DFT results

Task: estimate the r2SCAN+rVV10 result for the ligand transfer F* + SiBr(CH3)3 → Br* + SiF(CH3)3, which hands Br to a top Zn atom (originally bonded to 4 F and 1 O) on fluorinated wurtzite ZnO(10-10), with 11.9 F per nm² (1.34 nm² cell) (remark: the surface is metastable, as it has a lower form).
Answer: transition-state Bader charge of the reacting Zn atom 1.40 e, transition-state Bader charge of the reacting F atom -0.84 e, transition-state Bader charge of the reacting Si atom 2.88 e and transition-state Bader charge of the reacting Br atom -0.57 e

Q: What does rev-vdW-DF2 give for a ZrSSe/HfSe2 van der Waals bilayer midway between AbC AbC and AbC BcA stacking, upper ZrSSe layer with Se facing HfSe2, S facing vacuum and Zr in between (sites lettered from the bottom, anions in capitals, strained to a common lattice) (remark: not checked against measurements; sensitive to the choice of valence shells)?
A: The bilayer energy minus that of the AbC AbC stacking sequence is 32.78 meV per unit cell and the interlayer distance between facing atomic planes is 3.179 Å.